DFT results

formula	space group	system	method	result
monoclinic K3AcPu2Te6	C2/m, #12	-	r2SCAN+rVV10	total magnetic moment per atom 0.00 μB per atom
C9H6INO	P21/c	-	r2SCAN+rVV10	N quadrupolar coupling constant CQ (absolute value) 1.73 MHz; position of the highest-frequency peak in the nitrogen NQR spectrum 1.48 MHz; Vzz(I) 123 ×10²¹ V/m²; asymmetry parameter of the electric field gradient at I 0.18; I quadrupolar coupling constant CQ (absolute value) 2054 MHz; position of the highest-frequency peak in the iodine NQR spectrum 612 MHz
Ag5Al4	C2/m	-	r2SCAN	modulus of elasticity in shear 32.4 GPa; modulus of elasticity 87.9 GPa; Poisson ratio 0.36; density ρ 7.27 g/cm3; bulk modulus of elasticity 101 GPa; A^U 0.77
trigonal Sm2O2(CN2)	P-3m1, #164	-	r2SCAN	per-atom electron population of the occupied N(2p) states 3.9; VBM-referenced center of mass of the occupied N 2p partial DOS -2.82 eV
Sr3Mg3Sn8	Immm	-	r2SCAN	Re(ε) at 633 nm -1.4; absorptive part ε2 of the complex permittivity for 633 nm light 16
monoclinic Y6P5Te	C2/m, #12	-	r2SCAN	single-crystal elastic constant C11 161 GPa; single-crystal elastic constant C12 41.7 GPa; single-crystal elastic constant C13 54.4 GPa; single-crystal elastic constant C22 163 GPa; single-crystal elastic constant C23 54.4 GPa; single-crystal elastic constant C33 150 GPa
YAuZn	P-62m	-	r2SCAN	Vzz(Y) -2.30 ×10²¹ V/m²; asymmetry parameter of the electric field gradient at Y 0.66
rhombohedral Y3TiNi8	R3m, #160	-	r2SCAN	modulus of elasticity in shear 53.7 GPa; modulus of elasticity 143 GPa; Poisson ratio 0.33; density ρ 7.55 g/cm3; bulk modulus of elasticity 139 GPa; A^U 0.08
tetragonal Au6GaBi	P4/mmm, #123	-	r2SCAN	per-atom electron population of the occupied Bi(6s) states 2.0; mean energy of the filled bismuth 6s states measured from the Fermi level -11.12 eV; per-atom electron population of the occupied Bi(6p) states 3.2; mean energy of the filled bismuth 6p states measured from the Fermi level -3.30 eV
cubic YMgCuAu	F-43m, #216	197Au Mössbauer resonance	r2SCAN	Au quadrupole splitting 0.00 mm/s
orthorhombic MgZrIn	Amm2, #38	-	r2SCAN	enthalpy of formation -0.30 eV atom⁻¹
chkalovite (Na2BeSi2O6)	-	-	r2SCAN	enthalpy of formation -2.80 eV atom⁻¹
monoclinic NiCoSe4	C2/m, #12	-	r2SCAN+rVV10	nearest-neighbour bond length d(Co–Se) 2.35 Å; nearest-neighbour bond length d(Ni–Se) 2.37 Å
Ti4TaGe3	I4/mcm	-	r2SCAN	Vzz(Ti) 1.43 ×10²¹ V/m²; asymmetry parameter of the electric field gradient at Ti 0.88; Ti quadrupolar coupling constant CQ (absolute value) 8.53 MHz; position of the highest-frequency peak in the titanium NQR spectrum 1.67 MHz; Vzz(Ta) -3.67 ×10²¹ V/m²; asymmetry parameter of the electric field gradient at Ta 0.00
LiAc4PtO8	Cmmm	-	r2SCAN	electron density-of-states effective mass 6.4 m₀; effective conduction band density of states (300 K) 4.1e+20 per cm³; energy of the next same-spin conduction band above the lowest conduction band 2.57 eV; hole mass 21 m₀; hole density-of-states effective mass 16 m₀; effective valence band density of states (300 K) 1.6e+21 per cm³
CdZnCl4	C2/m	-	r2SCAN+rVV10	electron effective mass 0.38 m₀
Ca6SbAs2I3	C2/m	121Sb Mössbauer spectrum	r2SCAN+rVV10	δ(Sb) relative to InSb 1.68 mm/s; Sb Mössbauer quadrupole coupling constant e²qQ -1.84 mm/s; Vzz(Sb) 4.19 ×10²¹ V/m²; asymmetry parameter of the electric field gradient at Sb 0.03
rhombohedral Cu3GaTe4	R3m, #160	-	r2SCAN+rVV10	enthalpy of formation -0.14 eV atom⁻¹
rhombohedral Zn2V3O8	R-3m, #166	-	r2SCAN+U	⟨μ_spin(V)⟩ including induced moments 1 Bohr magnetons
Yb2MgOsO6	R-3	-	r2SCAN	per-atom electron population of the occupied Yb(5d) states 1.0; VBM-referenced center of mass of the occupied Yb 5d partial DOS -5.08 eV; per-atom electron population of the occupied Yb(4f) states 13.4; VBM-referenced center of mass of the occupied Yb 4f partial DOS -1.15 eV; per-atom electron population of the occupied Os(5d) states 5.3; VBM-referenced center of mass of the occupied Os 5d partial DOS -5.04 eV
orthorhombic Pr2Ta3O8Se2	Pnnm, #58	-	r2SCAN	b-axis hole effective mass 41 m₀; hole mass along the a-axis 46 m₀
C13H10BrN3O3	P-1	-	r2SCAN+rVV10	Vzz(Br) 78.1 ×10²¹ V/m²; asymmetry parameter of the electric field gradient at Br 0.05; Br quadrupolar coupling constant CQ (absolute value) 583 MHz; position of the highest-frequency peak in the bromine NQR spectrum 292 MHz
monoclinic Ba6RhAs2Cl3	C2/m, #12	-	HSE06	calculated smallest direct gap 2.03 eV; calculated band gap in the presence of spin-orbit coupling 2.00 eV
monoclinic KMoBr6	C2/c, #15	-	r2SCAN+U+rVV10	mean Bader effective charge QB of K 0.85 e; mean Bader effective charge QB of Mo 1.77 e; mean Bader effective charge QB of Br -0.44 e